Calculated properties

| Formula | Symmetry | Functional | ⟨ε2^inter⟩ (800–2500 nm) |
|---|---|---|---|
| Ni2S3 | R-3c | r2SCAN | 45 |
| monoclinic nickel sulfide Ni2S | C2/c, No. 15 | r2SCAN | 33 |
| YTiAs2 | R-3m | r2SCAN | 23 |
| monoclinic barium platinum germanide Ba2Pt2Ge | C2/c, No. 15 | r2SCAN | 27 |
| tetragonal barium magnesium aluminum germanide Ba2Mg4AlGe3 | P-4m2, No. 115 | r2SCAN | 11 |
| monoclinic barium phosphide BaP5 | P21/m, No. 11 | r2SCAN+rVV10 | 3.1 |
| rhombohedral Sc2Zn15Al2 intermetallic | R-3m, No. 166 | r2SCAN | 44 |
| tetragonal Ge1 Si1 Sr1 Zn2 | I4mm, No. 107 | r2SCAN | 10 |
| hexagonal CaNi4Cu intermetallic | P-6m2, No. 187 | r2SCAN | 39 |
| tetragonal yttrium copper phosphide YCu4P3 | P4/nmm, No. 129 | r2SCAN | 11 |
| tetragonal VMn2Ru3 intermetallic | P4/mmm, No. 123 | r2SCAN | 52 |
| monoclinic As3 Se1 Sn4 | C2/m, No. 12 | r2SCAN+rVV10 | 18 |